DFT results

ordered Hf$_{0.5}$Zr$_{0.5}$O$_{2}$ (No. 166), at the lattice parameters of HfTiO$_{4}$ by r2SCAN meta-GGA → hole conductivity effective mass (directional harmonic mean) 0.695 m0
tantalum niobium tungsten silicide (TaNbW$_{2}$Si$_{8}$) (No. 35), Cmm2 configuration, 25% heteroatomic pairs by DFT (PBEsol) → electronic density of states near the Fermi level (within about 0.4 eV) 0.241 states/eV per atom, total energy with respect to the Cmm2 configuration with 50% unlike-atom pairs 4.646 meV per atom